{"compound": "MgSc3S", "space_group": "Pm-3m", "system": "Mn substituting for Mg, 1 in 8", "method": "PBEsol+DMFT", "max. long-lived d moment (PM state) [μB]": 3.913, "largest instantaneous d-electron local moment [μB]": 4.005}